First-principles data

tin monocarbide [P63mc], C_i^0 center, 36-atom cell, Sn-rich / GGA-PBEsol / E_form 3.33 eV
Cd2SeTe [P-4m2], neutral Te-on-Se antisite, 32-atom cell / GGA-PBEsol / mean outward relaxation of the nearest neighbours around the defect 0.135 Å / maximum host-atom displacement Δr_max 0.135 Å
β-trisilicon tetranitride, (0001) facet, 4.4 Å film / HSE06@PBE / EA 4.21 eV [observed: Si3N4 (amorphous): electron affinity = 2.1 eV]
Ga3AlSb4 [Pmm2], Sn substituting for Sb (next to 2 Al and 2 Ga), 1 in 16 / r²SCAN (remark: doubtful) / ΔE_sub 0.92 eV
PdNi [Pmmn], (100) surface, 9.4 Å film / vdW-DF-cx / density of electronic states g(E) within roughly 0.2 eV on either side of the Fermi level 1.828 states/eV per atom / spin polarization P close to the Fermi level -79.73 % / maximum site-projected spin moment 0.900 Bohr magnetons
MgSnO2 [Pm], Sn_i^0 center, 24-atom cell, from the pure elements / vdW-DF (remark: doubtful: it includes the strain energy of another functional's geometry) / E_form 1.97 eV
SrCdSi3 [I4mm], (100) facet, 9.3 Å film / r2SCAN+D4 / WF 3.55 eV
BeZn2S3 [P3m1], (11-20) facet, 7.3 Å film / GGA-PBEsol / specific surface energy 0.50 J/m^2
GaBSb2 [R3m] / WC (remark: doubtful) / density of electronic states g(E) within roughly 0.2 eV on either side of the Fermi level 0.053 states/eV per atom
AuCd3 [Pm-3m], Ga_Au center, 1 in 8 / GGA-PBE / density of electronic states g(E) within roughly 0.4 eV on either side of the Fermi level 0.278 states/eV per atom
Mo6PtAl [Pm-3], neutral Al vacancy, 32-atom cell, from the pure elements / PET-OMAD-S (machine-learned potential) / E_form 4.03 eV
hexagonal gallium monosulfide, nanosheet, 2 layers / r²SCAN / EA 3.84 eV
AlGa3Sb2As2 [Fmm2] / PET-OMat-S (machine-learned potential) / cell volume per atom 26.9 A^3/atom
Hg2ZnSeTe2 [I-4m2], (100) facet, 9.0 Å film / SevenNet-0+D3(BJ) (machine-learned potential) / specific surface energy 0.29 J/m^2
wurtzite-derived zinc silicon nitride, (100) facet, 13.2 Å film / HSE06@PBE / theoretical min. direct gap 3.397 eV
In3AlAs3Bi [Amm2], Si_Bi center, 1 in 4 / r²SCAN / ΔE_sub 0.21 eV